DFT results

According to DFT-LDA, Fe3Ni2 (Pmna, No. 53) has an average DOS within approximately ±0.2 eV of the Fermi level of 1.175 states/eV per atom, a degree of spin polarisation around E_F of -22.86 % and a largest on-site spin moment of 2.368 μB. In experiments on Fe0.6Ni0.4 (alloy, Fm-3m), the ordered moment is 2.44 μB (polycrystal, for Fe, 298 K, disordered, neutron scattering). At the GGA-PBEsol level, a (100)-oriented surface of SrAg2Al2 (I4/mmm, No. 139) (4.3 Å slab) (remark: doubtful) shows an average DOS within approximately ±0.2 eV of the Fermi level of 0.753 states/eV per atom. At the optB88-vdW level, the (100) surface of Nb4Mo (I4/m) (10.9 Å film) shows an average DOS within approximately ±0.2 eV of the Fermi level of 1.076 states/eV per atom. At the HSEsol+SOC level, a (11-20)-oriented surface of TaW2MoN4 (P-6m2, No. 187) (7.1 Å slab) shows an average DOS within approximately ±0.2 eV of the Fermi level of 0.363 states/eV per atom. According to DFT-LDA, a (010)-oriented surface of Ti6CoCu5 (Cmm2, No. 35) (19.4 Å slab) has an average DOS within approximately ±0.2 eV of the Fermi level of 0.698 states/eV per atom. According to r²SCAN+D3(BJ)-ATM, the (10-11) surface of La2Pd6Sn (P-3m1) (11.6 Å film) has an average DOS within approximately ±0.2 eV of the Fermi level of 0.515 states/eV per atom. At the optB86b-vdW level, MgLaIrGe2 (I-4m2, No. 119) shows an average DOS within approximately ±0.2 eV of the Fermi level of 0.486 states/eV per atom. According to HSE12s, a (001)-oriented surface of Fe4Pt2Pd3 (C2/m, No. 12) (15.3 Å slab) has an average DOS within approximately ±0.2 eV of the Fermi level of 0.290 states/eV per atom, a degree of spin polarisation around E_F of -20.57 % and a largest on-site spin moment of 3.664 μB.